Experiment gives Ba2YNbO6 (Fm-3m) a density of 6.11 g/cm³. Within r2SCAN, double perovskite Ba2YNbO6 is found to have a ρ_calc of 6.06 g cm⁻³, a decomposition energy (negative if stable) of -68 meV per atom and a crystal binding energy relative to isolated atoms of 6.56 eV atom⁻¹.
Within r²SCAN+rVV10, half-Heusler TiRhSb in F-43m (no spin) is found to have a ρ_calc of 8.03 g cm⁻³ and a crystal binding energy relative to isolated atoms of 5.45 eV atom⁻¹.
ScGaN2 in Pmc21, no. 26 was studied in r2SCAN, where its ρ_calc equals 4.63 g cm⁻³, its decomposition energy (negative if stable) equals 200 meV per atom and its crystal binding energy relative to isolated atoms equals 5.33 eV atom⁻¹.
Sr6BiFe(BO3)6 in R-3, no. 148 was studied in r2SCAN, where its ρ_calc equals 4.73 g cm⁻³, its decomposition energy (negative if stable) equals -8 meV per atom and its crystal binding energy relative to isolated atoms equals 6.11 eV atom⁻¹.